When rhombohedral GeAs₃Se₆ [No. 146] (wavelength: 2070, thickness: 10) is calculated with r2SCAN, for the best-conducting or the mean polarisation, the interband onset energy (interband ε₂ = 1, best-conducting or average polarisation) is 0.43 eV.